{"formula": "rhombohedral MgHfZr2", "sg": "#160", "xc": "r²SCAN", "unsigned quadrupole coupling constant (QCC) of Hf [MHz]": 844, "position of the highest-frequency peak in the hafnium NQR spectrum [MHz]": 181}
{"formula": "triclinic Mg2In2Bi3", "sg": "#2", "xc": "r2SCAN+rVV10", "unsigned quadrupole coupling constant (QCC) of In [MHz]": 151, "position of the highest-frequency peak in the indium NQR spectrum [MHz]": 23.0}
{"formula": "orthorhombic VCr14Mn", "sg": "#65", "xc": "r²SCAN", "unsigned quadrupole coupling constant (QCC) of Mn [MHz]": 11.2, "position of the highest-frequency peak in the manganese NQR spectrum [MHz]": 3.29}
{"formula": "tetragonal MgAu2Al", "sg": "#123", "xc": "r²SCAN", "unsigned quadrupole coupling constant (QCC) of Al [MHz]": 3.18, "position of the highest-frequency peak in the aluminum NQR spectrum [MHz]": 0.953}
{"formula": "orthorhombic Cs5Nb2S4Br9", "sg": "#71", "xc": "r2SCAN+rVV10", "unsigned quadrupole coupling constant (QCC) of S [MHz]": 30.9, "position of the highest-frequency peak in the sulfur NQR spectrum [MHz]": 15.6}
{"formula": "monoclinic BaCaPdO3", "sg": "#12", "xc": "r²SCAN", "unsigned quadrupole coupling constant (QCC) of Ca [MHz]": 2.07, "position of the highest-frequency peak in the calcium NQR spectrum [MHz]": 0.443}
{"formula": "orthorhombic K3Cu2MgF9", "sg": "#47", "xc": "r2SCAN+U", "unsigned quadrupole coupling constant (QCC) of Mg [MHz]": 4.44, "position of the highest-frequency peak in the magnesium NQR spectrum [MHz]": 1.28}
{"formula": "tetragonal CoPt5Bi", "sg": "#123", "xc": "r²SCAN", "unsigned quadrupole coupling constant (QCC) of Bi [MHz]": 150, "position of the highest-frequency peak in the bismuth NQR spectrum [MHz]": 24.9}